DFT results

r2SCAN+rVV10 predicts that the reaction Mo(CO)6 → Mo(CO)5* + CO at a full inhibitor layer of hexafluoroacetylacetone (enol) (bound by Hhfac + NH2* → C5HO2F6* + NH3; 1.7 per nm²), less one molecule per cell, on amorphous Si₃N₄ with 4.3 NH₂ and 4.3 NH per 100 Å² of surface (in-plane cell area 1.16 nm²) (remark: one patch of a glass that a learned potential made; the slab has a lower form) has a reacting Mo-N distance at the transition state of 2.87 Å and a reacting Mo-C distance at the transition state of 2.73 Å.